Simulation summary

Calculations on zinc on the gallium site complexed with zinc on the gallium site in wurtzite gallium(III) nitride (P63mc) (charge 0, spin 1, about Cs symmetry, nucleus: Ga with 4 N at 1.93 to 1.94 Å, 1.93 Å from the atom with the most spin) with HSE06 hybrid DFT (remark: probably depends on the cell's size) yield a ⁶⁹Ga nuclear quadrupole coupling eQV_zz/h of 4.09 MHz, an asymmetry of the EFG tensor of 0.78, a spin-up minus spin-down electron count in the atom's Voronoi cell of -0.006 electrons, a s-orbital spin population in the atom's PAW sphere of -0.007 electrons, a p-projected spin magnetization within the atom's PAW sphere of -0.009 electrons and a d-orbital spin population in the atom's PAW sphere of 0.012 electrons.